DFT results

| Compound | System | Theory | Closest-contact distance between adsorbate Al and surface H atoms not bonded to each other [Å] | Largest change in Al-C bond length on adsorption [Å] |
|---|---|---|---|---|
| AlEt3 adsorbed on α-cristobalite SiO2(101) with 4.9 Si-CH3 per nm² | coverage 0.61 × 10¹⁴ cm⁻², molecular state | r²SCAN+rVV10 | 2.32 | 0.010 |